Simulation summary

With r2SCAN, we obtain for the (010) AsCsH2 surface (Cm, #8) (d_slab = 11.9 Å) an ionization potential (IP) of 3.59 eV. With SG4, we obtain for the (100) surface of Al4PAs2Sb (I-42m) (14.4 Å film) an ionization potential (IP) of 4.93 eV. With PBEsol+U+SOC, we obtain for the (0001) Cl3Pu surface (P6_3/m, #176) (d_slab = 8.3 Å) an ionization potential (IP) of 6.91 eV. With HSE06, we obtain for a 2D sheet of ordered Sn0.5Ge0.5Se (P2_1/m, #11) (1L) an ionization potential (IP) of 4.87 eV. Calculations on the (100) Cu2GeMgSe4 surface (I-42m, #121) (d_slab = 14.3 Å) with HISS yield an ionization potential (IP) of 6.92 eV. Calculations on a 2D sheet of NiS2 with HISS+SOC yield an ionization potential (IP) of 6.87 eV. Calculations on the (11-20) surface of CsPdO6I (P312) (10.3 Å film) with HSE06 yield an ionization potential (IP) of 7.17 eV. With LDA, we obtain for the (010) CaMg2S3 surface (Immm, #71) (d_slab = 13.5 Å) an ionization potential (IP) of 5.42 eV. Calculations on the (010) Br2Li5N surface (Immm, #71) (d_slab = 12.0 Å) with PBEsol yield an ionization potential (IP) of 3.21 eV. Calculations on the (100) ordered In0.6Al0.4P0.6As0.4 surface (Imm2, #44) (d_slab = 4.1 Å) with HSE06 yield an ionization potential (IP) of 5.65 eV. Calculations on the (010) KRbSe5 surface (Cm, #8) (d_slab = 12.6 Å) with r²SCAN+D3(BJ) yield an ionization potential (IP) of 4.52 eV. With r2SCAN, we obtain for the (010) As4In2Sr3 surface (C2/m, #12) (d_slab = 8.7 Å) an ionization potential (IP) of 3.81 eV. Calculations on the (010) surface of Ga2PAs (P21/m) (17.6 Å film) with r²SCAN+SOC yield an ionization potential (IP) of 5.01 eV. With HSE06, we obtain for the (100) CaGeMg surface (P4/nmm, #129) (d_slab = 13.1 Å) an ionization potential (IP) of 3.45 eV. With HSE06, we obtain for the (100) surface of VHfTaO6 (P42nm) (7.1 Å film) an ionization potential (IP) of 6.70 eV. With PBEsol, we obtain for the (110) ordered Ba0.25Ca0.75Se surface (P4/mmm, #123) (d_slab = 12.2 Å) an ionization potential (IP) of 4.32 eV.